Computed values

Formula  Space group  Theory  Result
RbTlCa6Nb16O32  P1  DFT-PBEsol  magnetic moment per atom 0.00 μB per atom
monoclinic TlBiTiO4  P2_1/c, monoclinic  DFT-r2SCAN  volume 15.4 Å³/atom